Calculated properties

* pristine CoSi2(111) slab with Si-Co-Si trilayer termination after N adsorption at 0.9 per nm², in-plane supercell area: 1.10 nm2: r2SCAN+rVV10 (remark: a rebuilt layer, which a real surface needn't reach; from a provisional projection; r2SCAN+rVV10's magnetism here may be an artefact) mean ICOHP of the intact Si–Co back bonds before modification, for surface Si bonded to 1 N of the added atoms -2.16 eV, final-state average ICOHP of the unbroken back bonds to Co of surface Si atoms having 1 added N neighbours -2.36 eV